[transition-state theory on rev-vdW-DF2//r²SCAN+rVV10] a-Si3N4 with 4.3 NH2/nm² and 4.3 NH/nm², HfCl4 adsorbed on a full inhibitor layer of benzotriazole (bound by benzotriazole + NH2* → C6H4N3* + NH3; 3.4 per nm²), in-plane cell area 1.16 nm², pressure of the gas 10 Pa (remark: not checked against measurements; one patch of a glass that a learned potential made; the slab has a lower form; with estimated vibrations): common logarithm of the fraction of sites occupied by the intact molecule at equilibrium at 250 °C, disregarding reactions = -8.5
[transition-state theory on r²SCAN+rVV10] amorphous SiO2 with 4.1 OH per nm², ZrCl4 adsorbed on a full inhibitor layer of (dimethylamino)trimethylsilane (bound by SiMe3(NMe2) + H* → SiC3H9* + C2H7N; 2.8 per nm²), 1.45 nm² cell, gas at 10 Pa (remark: not checked against measurements; one patch of a glass that a learned potential made; the slab has a lower form; with estimated vibrations): common logarithm of the fraction of sites occupied by the intact molecule at equilibrium at 250 °C, disregarding reactions = -7.9
[transition-state theory on optB88-vdW//r²SCAN+rVV10] bare W(110) surface, methoxytrimethylsilane adsorbed, in-plane cell area 1.13 nm², pressure of the gas 10 Pa (remark: not checked against measurements): common logarithm of the fraction of sites occupied by the intact molecule at equilibrium at 250 °C, disregarding reactions = -6.0
[transition-state theory on r²SCAN+rVV10] clean TiN(100), isopropoxodimethylaluminium adsorbed, in-plane cell area 1.16 nm², pressure of the gas 10 Pa (remark: not checked against measurements): common logarithm of the fraction of sites occupied by the intact molecule at equilibrium at 250 °C, disregarding reactions = 0.0
[transition-state theory on rev-vdW-DF2//r²SCAN+rVV10] bare Mo(110), p-toluidine adsorbed, 1.12 nm² cell, gas at 10 Pa (remark: this method missed its lab check on desorption): common logarithm of the fraction of sites occupied by the intact molecule at equilibrium at 250 °C, disregarding reactions = 0.0
[transition-state theory on r²SCAN+rVV10] bare Ru(0001), tetrakis(ethylmethylamido)hafnium adsorbed, 1.01 nm² cell, gas at 10 Pa (remark: crowded by its periodic images): common logarithm of the fraction of sites occupied by the intact molecule at equilibrium at 250 °C, disregarding reactions = 0.0
[transition-state theory on rev-vdW-DF2//r²SCAN+rVV10] bare Cu(111) surface, bis(cyclopentadienyl)ruthenium adsorbed on a full inhibitor layer of butanethiol (bound by BuSH → C4H9S* + ½ H2; 6.1 per nm²), in-plane cell area 1.48 nm², pressure of the gas 10 Pa (remark: not checked against measurements; with estimated vibrations): common logarithm of the fraction of sites occupied by the intact molecule at equilibrium at 250 °C, disregarding reactions = -9.8
[transition-state theory on r²SCAN+rVV10] amorphous Al2O3 with 7.2 OH per nm², isopropoxodimethylaluminium adsorbed on a full inhibitor layer of acetylacetone (enol) (bound by Hacac + OH* → C5H7O2* + H2O; 3.6 per nm²), less one molecule per cell,, 1.11 nm² cell, gas at 10 Pa (remark: not checked against measurements; a better pose may have been missed; one patch of a glass that a learned potential made; the slab has a lower form; with estimated vibrations): common logarithm of the fraction of sites occupied by the intact molecule at equilibrium at 250 °C, disregarding reactions = -3.6
[transition-state theory on ωB97M-V//r²SCAN+rVV10] a-HfO2 (6.7 OH/nm²), 1,2,4-triazole adsorbed, in-plane cell area 1.19 nm², pressure of the gas 10 Pa (remark: not checked against measurements; one patch of a glass that a learned potential made): common logarithm of the fraction of sites occupied by the intact molecule at equilibrium at 250 °C, disregarding reactions = 0.0